First-principles data

[GGA-PBEsol] BiGaZn in No. 216, (110) slab, slab thickness = 18.6 Å: surface energy = 0.52 J/m2
[AM05] Ga5P4As in No. 119, (100) slab, slab thickness = 7.8 Å (remark: doubtful: it includes the strain energy of another functional's geometry): surface energy = 0.79 J/m2
[r2SCAN+SOC] Y8Ca in No. 139, (110) slab, slab thickness = 22.6 Å (remark: doubtful: it includes the strain energy of another functional's geometry): surface energy = 1.08 J/m2
[HSE06 hybrid DFT] InAu3Sc4 in No. 166, (11-20) slab, slab thickness = 12.0 Å (remark: doubtful: it includes the strain energy of another functional's geometry): surface energy = 1.16 J/m2